Within ωB97M-V without VV10//ωB97X-D3(BJ), gaseous InCl(OMe) (name: chloro(methoxo)indium) is found to have a total dipole moment of 3.50 D. Within rev-vdW-DF2, gaseous Ag(C10H10F7O2)(PEt3) (C10H10F7O2 has SMILES CC(C)(C)C(=O)C=C([O-])C(F)(F)C(F)(F)C(F)(F)F) (from the crystal with space group Pbcn, 8 formula units per primitive cell) is found to have a total dipole moment of 7.59 D, a lowest harmonic vibrational wavenumber of 7 cm-1, a mean distance between bonded silver and oxygen atoms of 2.243 angstrom and a mean distance between bonded silver and phosphorus atoms of 2.301 angstrom. Within ωB97M-V without VV10//ωB97X-D3(BJ), gaseous Al(NCO) (name: (isocyanato)aluminium) is found to have a total dipole moment of 2.18 D. gaseous Te(SiMe3)F (name: fluoro(trimethylsilyl)tellurium) was studied in ωB97M-V without VV10//ωB97X-D3(BJ), where its total dipole moment equals 3.31 D. Within PBE0-D3(BJ), gaseous Lu(OtBu)3 is found to have a permanent dipole moment of 0.17 D, an orbital energy of the HOMO of -7.01 eV, a theoretical E_gap (HOMO-LUMO) of 5.50 eV, a zero-point vibrational correction of 983.5 kJ/mol, a standard entropy S° at 298 K of 704 J/(mol K) and a harmonic wavenumber of the strongest infrared band of 1240 cm-1. gaseous B(NMe2) (name: (dimethylamido)boron) was studied in ωB97M-V without VV10//ωB97X-D3(BJ), where its total dipole moment equals 4.07 D. gaseous Se(iPr) (name: isopropylselenium) was studied in ωB97M-V without VV10//ωB97X-D3(BJ), where its total dipole moment equals 1.72 D. gaseous H2O2 (name: hydrogen peroxide) was studied in ωB97M-V without VV10//ωB97X-D3(BJ), where its total dipole moment equals 1.74 D and its mean electronic polarisability at zero frequency equals 2.20 Å^3. Within ωB97X-D3(BJ), gaseous CoH(CH2CHCH2)(SiHCl2)(CO)2 (remark: a species has a lower, rearranged form) is found to have a permanent dipole moment of 4.96 D. Within ωB97M-V without VV10//ωB97X-D3(BJ), gaseous CoCp(CNMe) (name: (cyclopentadienyl)(methyl isocyanide)cobalt) is found to have a total dipole moment of 5.38 D. gaseous HfH(NMe2)3 (name: tris(dimethylamido)hydridohafnium) was studied in ωB97M-V without VV10//ωB97X-D3(BJ), where its total dipole moment equals 2.01 D. gaseous Ru(MeCp)2 was studied in PBE0-D3(BJ), where its permanent dipole moment equals 0.55 D, its orbital energy of the HOMO equals -5.87 eV, its theoretical E_gap (HOMO-LUMO) equals 5.69 eV, its zero-point vibrational correction equals 591.0 kJ/mol, its standard entropy S° at 298 K equals 443 J/(mol K) and its harmonic wavenumber of the strongest infrared band equals 3042 cm-1. gaseous BH2(tBu) (name: (tert-butyl)borane) was studied in ωB97M-V without VV10//ωB97X-D3(BJ), where its total dipole moment equals 0.60 D. Within PBE0-D3(BJ), gaseous Cu(nacnac)(PMe3) (nacnac: N,N'-dimethyl-2,4-pentanediiminato) is found to have a permanent dipole moment of 3.38 D, an orbital energy of the HOMO of -4.74 eV, a theoretical E_gap (HOMO-LUMO) of 4.41 eV, a zero-point vibrational correction of 808.3 kJ/mol, a standard entropy S° at 298 K of 595 J/(mol K) and a harmonic wavenumber of the strongest infrared band of 1539 cm-1. gaseous Ir(CH3O)Cl2 was studied in ωB97X-D3(BJ) (remark: a ground state's spin is unsure), where its permanent dipole moment equals 3.28 D. Within ωB97M-V without VV10//ωB97X-D3(BJ), gaseous RuCl2(CO)3 (name: tricarbonyldichlororuthenium) is found to have a total dipole moment of 5.35 D.